Simulation summary

1. N_O defect in amorphous In2O3, at the position of a host O atom formerly bound to In (2.09 Å), In (2.10 Å) and In (2.17 Å): r²SCAN (remark: a learned potential made the glass; not checked against measurements, and a related check on crystals missed; one site in one model; in a larger cell the conduction band may take its electrons) reaction energy ΔE for V_O (charge 0) + ½N2 → filled site (charge -1) with E_F at the conduction band minimum (negative if favourable) 1.17 eV, reaction energy ΔE for V_O (charge +2) + ½N2 → filled site (charge -1) with E_F at the conduction band minimum (negative if favourable) 2.28 eV
2. (101)-oriented α-cristobalite SiO2 with 4.9 × 10¹⁴ surface NH2 groups/cm², C atom (in C3H9Si; bonded to 3 H and Si; one of 3 alike) of the adsorbed product of the step N-H* + SiMe3(NMe2) → N-SiMe3* + HNMe2, areal coverage of 0.61 per square nanometer: HSE06 ΔSCF on r2SCAN+rVV10 geometries (remark: not checked against measurements; one of several forms of this termination; the surface is metastable, as it has a lower form; the product may have lower forms) C 1s binding energy shift vs. C bound to 3 H and Si in gas-phase DMATMS -1.11 eV